Computed values

formula  space group  functional  result
Ni2VPO7  No. 8  PBEsol+DMFT  maximum long-time d-shell magnetic moment in the paramagnetic phase 1.881 μB; largest instantaneous d-shell magnetic moment 1.915 μB
Ba2CrO3F  No. 129  PBEsol+DMFT  maximum long-time d-shell magnetic moment in the paramagnetic phase 2.905 μB; largest instantaneous d-shell magnetic moment 3.043 μB
MgCoSn  P4/nmm  PBEsol+DMFT  maximum long-time d-shell magnetic moment in the paramagnetic phase 0.254 μB; largest instantaneous d-shell magnetic moment 1.371 μB; quasiparticle mass enhancement 1/Z 1.433
TaW2Mo2  No. 166  PBEsol+DMFT  maximum long-time d-shell magnetic moment in the paramagnetic phase 0.018 μB; largest instantaneous d-shell magnetic moment 1.736 μB; quasiparticle mass enhancement 1/Z 1.036